With DFT-r2SCAN, we obtain for Cu₅Au in Amm2, no. 38 a Cu 3d projected DOS at the Fermi level (states/eV per Cu atom) of 0.096 and an Au 5d projected DOS at the Fermi level (states/eV per Au atom) of 0.088.

With DFT-r2SCAN, we obtain for K2PtNpO6 in I4/mmm a Pt 5d projected DOS at the Fermi level (states/eV per Pt atom) of 1.66, a Np 6d projected DOS at the Fermi level (states/eV per Np atom) of 0.069, a Np 5f projected DOS at the Fermi level (states/eV per Np atom) of 0.13 and an O 2p projected DOS at the Fermi level (states/eV per O atom) of 0.36.

With DFT-r2SCAN, we obtain for HfPt₁₂Sn₃ in P4/mmm, no. 123 a Hf 5d projected DOS at the Fermi level (states/eV per Hf atom) of 0.021, a Pt 5d projected DOS at the Fermi level (states/eV per Pt atom) of 0.33, a Sn 5s projected DOS at the Fermi level (states/eV per Sn atom) of 0.001 and a Sn 5p projected DOS at the Fermi level (states/eV per Sn atom) of 0.067.

Calculations on Nb₄C₂SbAs in P6̄m2, no. 187 with DFT-r2SCAN yield a Nb 4d projected DOS at the Fermi level (states/eV per Nb atom) of 0.76, a C 2p projected DOS at the Fermi level (states/eV per C atom) of 0.079, a Sb 5s projected DOS at the Fermi level (states/eV per Sb atom) of 0.022, a Sb 5p projected DOS at the Fermi level (states/eV per Sb atom) of 0.25, an As 4s projected DOS at the Fermi level (states/eV per As atom) of 0.014 and an As 4p projected DOS at the Fermi level (states/eV per As atom) of 0.11.

Calculations on MgMnVS₄ in Imm2, no. 44 with DFT-r2SCAN yield a Mn 3d projected DOS at the Fermi level (states/eV per Mn atom) of 0.45, a V 3d projected DOS at the Fermi level (states/eV per V atom) of 0.88 and a S 3p projected DOS at the Fermi level (states/eV per S atom) of 0.28.

Calculations on MgHf₄Co₅ in P4/mmm, no. 123 with DFT-r2SCAN yield a Hf 5d projected DOS at the Fermi level (states/eV per Hf atom) of 0.35 and a Co 3d projected DOS at the Fermi level (states/eV per Co atom) of 0.16.

Calculations on NiRh₄Zn₂Ge in P4/mmm, no. 123 with DFT-r2SCAN yield a Ni 3d projected DOS at the Fermi level (states/eV per Ni atom) of 0.67, a Rh 4d projected DOS at the Fermi level (states/eV per Rh atom) of 0.30, a Zn 3d projected DOS at the Fermi level (states/eV per Zn atom) of 0.009, a Ge 4s projected DOS at the Fermi level (states/eV per Ge atom) of 0.026 and a Ge 4p projected DOS at the Fermi level (states/eV per Ge atom) of 0.095.

With DFT-r2SCAN, we obtain for ZrNb₅Ru₆ in P2/m, no. 10 a Zr 4d projected DOS at the Fermi level (states/eV per Zr atom) of 0.21, a Nb 4d projected DOS at the Fermi level (states/eV per Nb atom) of 0.67 and a Ru 4d projected DOS at the Fermi level (states/eV per Ru atom) of 0.42.

Calculations on Fe2Pd8Zn in C2/m with DFT-r2SCAN yield a Fe 3d projected DOS at the Fermi level (states/eV per Fe atom) of 0.89, a Pd 4d projected DOS at the Fermi level (states/eV per Pd atom) of 0.30 and a Zn 3d projected DOS at the Fermi level (states/eV per Zn atom) of 0.008.

With DFT-r2SCAN, we obtain for Rh₂Zn in Cm, no. 8 a Rh 4d projected DOS at the Fermi level (states/eV per Rh atom) of 1.13 and a Zn 3d projected DOS at the Fermi level (states/eV per Zn atom) of 0.018.

With DFT-r2SCAN, we obtain for Y₅Sc in Cm, no. 8 an Y 4d projected DOS at the Fermi level (states/eV per Y atom) of 0.74 and a Sc 3d projected DOS at the Fermi level (states/eV per Sc atom) of 0.80.

Calculations on La₃Sb₂Te in Immm, no. 71 with r²SCAN+rVV10 yield a La 5d projected DOS at the Fermi level (states/eV per La atom) of 0.51, a La 4f projected DOS at the Fermi level (states/eV per La atom) of 0.085, a Sb 5s projected DOS at the Fermi level (states/eV per Sb atom) of 0.002, a Sb 5p projected DOS at the Fermi level (states/eV per Sb atom) of 0.079, a Te 5s projected DOS at the Fermi level (states/eV per Te atom) of 0.002 and a Te 5p projected DOS at the Fermi level (states/eV per Te atom) of 0.048.

With DFT-r2SCAN, we obtain for TiVAs₂ in P3̄m1, no. 164 a Ti 3d projected DOS at the Fermi level (states/eV per Ti atom) of 0.95, a V 3d projected DOS at the Fermi level (states/eV per V atom) of 0.83, an As 4s projected DOS at the Fermi level (states/eV per As atom) of 0.006 and an As 4p projected DOS at the Fermi level (states/eV per As atom) of 0.12.

With DFT-r2SCAN, we obtain for V2MoPt in P4/mmm a V 3d projected DOS at the Fermi level (states/eV per V atom) of 1.19, a Mo 4d projected DOS at the Fermi level (states/eV per Mo atom) of 0.26 and a Pt 5d projected DOS at the Fermi level (states/eV per Pt atom) of 0.51.

Calculations on Mg₇In₂Al₂ in C2/m, no. 12 with DFT-r2SCAN yield an In 5s projected DOS at the Fermi level (states/eV per In atom) of 0.13, an In 5p projected DOS at the Fermi level (states/eV per In atom) of 0.31 and an Al 3p projected DOS at the Fermi level (states/eV per Al atom) of 0.44.

Calculations on WPt₆Cu in P4/mmm, no. 123 with DFT-r2SCAN yield a W 5d projected DOS at the Fermi level (states/eV per W atom) of 0.39, a Pt 5d projected DOS at the Fermi level (states/eV per Pt atom) of 0.58 and a Cu 3d projected DOS at the Fermi level (states/eV per Cu atom) of 0.16.

Calculations on HfZrIrPd in F4̄3m, no. 216 with DFT-r2SCAN yield a Hf 5d projected DOS at the Fermi level (states/eV per Hf atom) of 0.77, a Zr 4d projected DOS at the Fermi level (states/eV per Zr atom) of 0.96, an Ir 5d projected DOS at the Fermi level (states/eV per Ir atom) of 0.54 and a Pd 4d projected DOS at the Fermi level (states/eV per Pd atom) of 0.30.

Calculations on Mn₄Co₃ in R3̄, no. 148 with DFT-r2SCAN yield a Mn 3d projected DOS at the Fermi level (states/eV per Mn atom) of 0.42 and a Co 3d projected DOS at the Fermi level (states/eV per Co atom) of 0.58.

With DFT-r2SCAN, we obtain for HoPt₄In in F4̄3m, no. 216 a Ho 5d projected DOS at the Fermi level (states/eV per Ho atom) of 0.32, a Pt 5d projected DOS at the Fermi level (states/eV per Pt atom) of 0.46, an In 5s projected DOS at the Fermi level (states/eV per In atom) of 0.058 and an In 5p projected DOS at the Fermi level (states/eV per In atom) of 0.62.

With DFT-r2SCAN, we obtain for Ba8Ni2Cu in C2/m a Ba 5d projected DOS at the Fermi level (states/eV per Ba atom) of 0.64, a Ni 3d projected DOS at the Fermi level (states/eV per Ni atom) of 0.16 and a Cu 3d projected DOS at the Fermi level (states/eV per Cu atom) of 0.038.

Calculations on Mg2AgAu2 in C2/m with DFT-r2SCAN yield an Ag 4d projected DOS at the Fermi level (states/eV per Ag atom) of 0.026 and an Au 5d projected DOS at the Fermi level (states/eV per Au atom) of 0.049.

With DFT-r2SCAN, we obtain for VMo₂Si in Ama2, no. 40 a V 3d projected DOS at the Fermi level (states/eV per V atom) of 0.70, a Mo 4d projected DOS at the Fermi level (states/eV per Mo atom) of 0.46 and a Si 3p projected DOS at the Fermi level (states/eV per Si atom) of 0.10.

With DFT-r2SCAN, we obtain for Y8CoGa2 in C2/m an Y 4d projected DOS at the Fermi level (states/eV per Y atom) of 0.76, a Co 3d projected DOS at the Fermi level (states/eV per Co atom) of 0.26, a Ga 4s projected DOS at the Fermi level (states/eV per Ga atom) of 0.013 and a Ga 4p projected DOS at the Fermi level (states/eV per Ga atom) of 0.24.

Calculations on MgPdAuSn in F4̄3m, no. 216 with DFT-r2SCAN yield a Pd 4d projected DOS at the Fermi level (states/eV per Pd atom) of 0.16, an Au 5d projected DOS at the Fermi level (states/eV per Au atom) of 0.062, a Sn 5s projected DOS at the Fermi level (states/eV per Sn atom) of 0.12 and a Sn 5p projected DOS at the Fermi level (states/eV per Sn atom) of 0.40.

Calculations on Nd2Co2Al in Immm with DFT-r2SCAN yield a Nd 5d projected DOS at the Fermi level (states/eV per Nd atom) of 0.56, a Co 3d projected DOS at the Fermi level (states/eV per Co atom) of 0.46 and an Al 3p projected DOS at the Fermi level (states/eV per Al atom) of 0.46.

With DFT-r2SCAN, we obtain for Fe2Pd4Cu3 in C2/m a Fe 3d projected DOS at the Fermi level (states/eV per Fe atom) of 0.73, a Pd 4d projected DOS at the Fermi level (states/eV per Pd atom) of 0.22 and a Cu 3d projected DOS at the Fermi level (states/eV per Cu atom) of 0.11.

With DFT-r2SCAN, we obtain for Sc₄Rh₂Pt₃ in C2/m, no. 12 a Sc 3d projected DOS at the Fermi level (states/eV per Sc atom) of 0.39, a Rh 4d projected DOS at the Fermi level (states/eV per Rh atom) of 0.28 and a Pt 5d projected DOS at the Fermi level (states/eV per Pt atom) of 0.16.

Calculations on EuGe2-type CaSi2 in P-3m1 with DFT-r2SCAN yield a Ca 3d projected DOS at the Fermi level (states/eV per Ca atom) of 0.16 and a Si 3p projected DOS at the Fermi level (states/eV per Si atom) of 0.096.

Calculations on Fe6B2P in Immm with DFT-r2SCAN yield a Fe 3d projected DOS at the Fermi level (states/eV per Fe atom) of 0.63, a B 2p projected DOS at the Fermi level (states/eV per B atom) of 0.17 and a P 3p projected DOS at the Fermi level (states/eV per P atom) of 0.23.

With DFT-r2SCAN, we obtain for Mg₂Ni₂₁P₆ in Fm3̄m, no. 225 a Ni 3d projected DOS at the Fermi level (states/eV per Ni atom) of 0.48 and a P 3p projected DOS at the Fermi level (states/eV per P atom) of 0.16.

Calculations on Ga₅Sn₂ in C2/m, no. 12 with DFT-r2SCAN yield a Ga 4s projected DOS at the Fermi level (states/eV per Ga atom) of 0.061, a Ga 4p projected DOS at the Fermi level (states/eV per Ga atom) of 0.25, a Sn 5s projected DOS at the Fermi level (states/eV per Sn atom) of 0.078 and a Sn 5p projected DOS at the Fermi level (states/eV per Sn atom) of 0.41.

Calculations on MgCr₄O₈ in R3̄m, no. 166 with r²SCAN+U yield a Cr 3d projected DOS at the Fermi level (states/eV per Cr atom) of 0.26 and an O 2p projected DOS at the Fermi level (states/eV per O atom) of 0.088.